DFT (r2SCAN) run on tetragonal K2CrPN4 in I-4, no. 82 finished: local magnetic moment on Cr = 0.97 Bohr magnetons, local magnetic moment on N = -0.06 Bohr magnetons
hybrid DFT (HSE06) run on quadruple perovskite Cs4Bi2MnCl12 finished: calculated band gap in the presence of spin-orbit coupling = 3.15 eV